Pb₄SnS₃Te₂ (space group R3m, No. 160); mBEEF; theoretical minimum direct band gap: 0.658 eV
ordered Cd₀.₇₅Hg₀.₂₅Te (space group Pm3̄m, No. 221); r2SCAN+D3(BJ); DOS within ~0.2 eV of E_F: 0.375 states/eV per atom